Calculated properties

BiGaSnTe (R3m), two-dimensional crystal, 1 layer by DFT (LDA) (remark: doubtful) -> electron affinity χ 4.19 eV
Na4Se4Sn (001) (P-421c), 3.6 Å film by hybrid DFT (HSE06) -> electron affinity χ 3.38 eV
KNaPdSe2 (110) (Cmc21), 7.1 Å film by HISS -> electron affinity χ 2.90 eV
B4CO4, slab model of the (110) surface, about 12 Å thick (on the ordered crystal's own axes) by HISS -> electron affinity χ 2.06 eV
RbCaSb, (100) film, about 11 Å thick, with Sr for the outermost Ca by HSEsol -> electron affinity χ 1.83 eV
AlCdSbSe (11-20) (R3m), 6.5 Å film by r²SCAN+D4 -> electron affinity χ 4.20 eV
InCu3O2 (Cmce), (110) surface, 4.6 Å film by hybrid DFT (HSE06) -> electron affinity χ 3.24 eV
Cl4CuLi3 (11-20) (R3m), 9.5 Å film by HLE16 -> electron affinity χ 2.46 eV
LaO6SbZr (11-20) (P312), 10.8 Å film by DFT (r2SCAN) -> electron affinity χ 3.60 eV
AgCuSnTe3 (010) (P21/m), 6.4 Å film by hybrid DFT (HSE06) (remark: doubtful: this k-mesh is coarse for a metal) -> electron affinity χ 4.76 eV
Cl3FrTl2 (100) (I4/mmm), 9.4 Å film by DFT (PBEsol) -> electron affinity χ 1.92 eV
SiTe2, two-dimensional crystal by TPSS -> electron affinity χ 3.58 eV
GaAlS3 (Pnma), (010) surface, 7.1 Å film by vdW-DF2 -> electron affinity χ 4.40 eV
Ag2CdS3SiTe (010) (Cm), 15.7 Å film by rev-vdW-DF2 -> electron affinity χ 4.66 eV
K2S4SrZn2 (010) (C2/m), 6.0 Å film by r²SCAN+D3(BJ)-ATM -> electron affinity χ 0.68 eV
Mg2MnCl6, O substituting for Cl (next to 1 Mg and 2 Mn) in a sheet, 1 in 18 by HISS (remark: doubtful) -> electron affinity χ 6.28 eV